Computed values

HfS<sub>2</sub>, 2D sheet, +0.75% uniaxial strain in its plane, at right angles to a shortest lattice vector by PBE -> lowest zone-centre optic mode frequency (negative when imaginary) 139.6 1/cm
fluorite-type CoSi<sub>2</sub> (Fm-3m), +0.5% uniaxial strain along [111] by PBEsol -> lowest zone-centre optic mode frequency (negative when imaginary) 338.0 1/cm
AgInSn (Cm) by PET-OMat-S (machine-learned potential) -> lowest zone-centre optic mode frequency (negative when imaginary) 34.27 1/cm
NiO (P4<sub>2</sub>/mnm) by PBEsol -> lowest zone-centre optic mode frequency (negative when imaginary) 55.06 1/cm
WMoO<sub>6</sub> (P4mm), at 6 GPa by PBEsol -> lowest zone-centre optic mode frequency (negative when imaginary) -306.9 1/cm
WMoTe4, sheet, +1.6% biaxial strain in its plane by PET-MAD-S 1.6 (machine-learned potential) -> lowest zone-centre optic mode frequency (negative when imaginary) 65.71 1/cm
IrPt<sub>2</sub>NiSi<sub>4</sub> (Pm) by PET-OMat-S (machine-learned potential) -> lowest zone-centre optic mode frequency (negative when imaginary) 64.09 1/cm
L10 FePt (P4/mmm), -1% biaxial strain in the (001) plane by PBE -> lowest zone-centre optic mode frequency (negative when imaginary) 155.0 1/cm
cuprite (Cu<sub>2</sub>O), +0.8% biaxial strain in the (001) plane by PBEsol -> lowest zone-centre optic mode frequency (negative when imaginary) 60.68 1/cm
ScBi<sub>2</sub>FeO<sub>6</sub> (R3) by SevenNet-0 (machine-learned potential) -> lowest zone-centre optic mode frequency (negative when imaginary) 74.60 1/cm
Hg<sub>2</sub>PF (R3m) by SevenNet-l3i5 (machine-learned potential) -> lowest zone-centre optic mode frequency (negative when imaginary) 27.95 1/cm
Al<sub>2</sub>PSb (R3m), +1.2% shear strain between [1-100] and [11-20] by PBEsol -> lowest zone-centre optic mode frequency (negative when imaginary) 70.21 1/cm
ZrNbN<sub>2</sub> (P-6m2) by PBEsol -> lowest zone-centre optic mode frequency (negative when imaginary) 163.9 1/cm
MgSiN2 (P3m1), at 12 GPa by PBEsol -> lowest zone-centre optic mode frequency (negative when imaginary) 191.4 1/cm, mean electronic dielectric constant ε<sub>∞</sub> 4.623
TiNbAl<sub>6</sub> (Cmmm) by PET-OMat-S (machine-learned potential) -> lowest zone-centre optic mode frequency (negative when imaginary) 149.7 1/cm
NbCrCSi (P4/mmm) by MACE-MPA-0 (machine-learned potential) -> lowest zone-centre optic mode frequency (negative when imaginary) -177.2 1/cm
Cd<sub>2</sub>SeTe (Pmn2<sub>1</sub>) by Stillinger-Weber (force field) -> lowest zone-centre optic mode frequency (negative when imaginary) 59.52 1/cm
cubic perovskite BiAlO3 (Pm-3m) by PBEsol -> lowest zone-centre optic mode frequency (negative when imaginary) -164.2 1/cm, mean electronic dielectric constant ε<sub>∞</sub> 8.161, orientationally averaged refractive index in the long-wavelength limit 2.857, optical anisotropy Δn (n<sub>e</sub> − n<sub>o</sub>) 0.000
Sr4MgCr3O10 (I-4m2) by CHGNet 0.3.0 (machine-learned potential) -> lowest zone-centre optic mode frequency (negative when imaginary) -61.54 1/cm
MgGa<sub>2</sub>As<sub>2</sub> (R-3m) by PET-MAD-S 1.6 (machine-learned potential) -> lowest zone-centre optic mode frequency (negative when imaginary) 78.77 1/cm
Ga<sub>2</sub>AsSb (P3m1) by PBE -> lowest zone-centre optic mode frequency (negative when imaginary) 45.23 1/cm
Ag<sub>2</sub>CaH<sub>2</sub>Cl<sub>2</sub> (P4/mmm) by PBE+D4 -> lowest zone-centre optic mode frequency (negative when imaginary) -826.6 1/cm
InGaP<sub>2</sub> (P-4m2), on the lattice of InGaAs2 by LDA -> lowest zone-centre optic mode frequency (negative when imaginary) 83.73 1/cm
hexagonal WN (P-6m2) by PET-OMat-S (machine-learned potential) -> lowest zone-centre optic mode frequency (negative when imaginary) 324.7 1/cm
Mn<sub>2</sub>SeTe (P-6m2) by LDA -> lowest zone-centre optic mode frequency (negative when imaginary) 113.8 1/cm
La<sub>2</sub>Pd<sub>2</sub>Bi (P4/mbm) by PET-MAD-S 1.6 (machine-learned potential) -> lowest zone-centre optic mode frequency (negative when imaginary) 51.18 1/cm
Ga<sub>4</sub>AlSb<sub>5</sub> (I-4m2) by MACE-MPA-0+D3(BJ) (machine-learned potential) -> lowest zone-centre optic mode frequency (negative when imaginary) 46.14 1/cm
gamma-MoC, +0.5% uniaxial strain along [0001] by MACE-MPA-0 (machine-learned potential) -> lowest zone-centre optic mode frequency (negative when imaginary) 440.3 1/cm
PtCu2Al (R3m) by PET-OMat-S (machine-learned potential) -> lowest zone-centre optic mode frequency (negative when imaginary) 46.20 1/cm
La2CoO4 (I4/mmm) by PET-OMat-S (machine-learned potential) -> lowest zone-centre optic mode frequency (negative when imaginary) 50.33 1/cm
SnSi<sub>7</sub> (P-43m), +0.5% biaxial strain in the (001) plane by PBE -> lowest zone-centre optic mode frequency (negative when imaginary) 97.98 1/cm
Ga<sub>4</sub>Al<sub>2</sub>P<sub>3</sub>As<sub>3</sub> (P3m1) by GFN1-xTB (tight binding) -> lowest zone-centre optic mode frequency (negative when imaginary) 38.25 1/cm